Simulation summary

crystal, symmetry, method, result
LaIrGeSi, "Cmcm, #63", r²SCAN, Bader volume averaged over La sites 21.3 Å³; Bader volume averaged over Ir sites 24.1 Å³; Bader volume averaged over Ge sites 23.0 Å³; Bader volume averaged over Si sites 11.9 Å³
NaCeS2, "R-3m, #166", r²SCAN, energy above the convex hull 0.0 meV atom⁻¹; cohesive energy 4.83 eV/atom; mass per unit volume 3.79 g/cm3
MnSeO3, "P21/c, #14", r²SCAN+U, energy above the convex hull 0.0 meV atom⁻¹; mass per unit volume 4.17 g/cm3
MnSnGeO5, "C2/c, #15", r²SCAN+U, max. atomic-sphere spin moment ms 4.18 μB
Ba(PF6)2, "P-4m2, #115", r²SCAN+rVV10, mean Bader charge on barium atoms 1.79 e; mean Bader charge on phosphorus atoms 3.99 e; mean Bader charge on fluorine atoms -0.81 e
TiAuGa2, "P4/mmm, #123", r²SCAN, density of states at the Fermi energy including spin-orbit interaction 0.45 per eV per atom
YGa2Sn2, "Cmcm, #63", r²SCAN, ρλ along the worst axis 21.1 ×10⁻¹⁶ Ω m²
Cs3AcNb2O8, "P-3m1, #164", HSE06, calculated band-gap energy 6.0 eV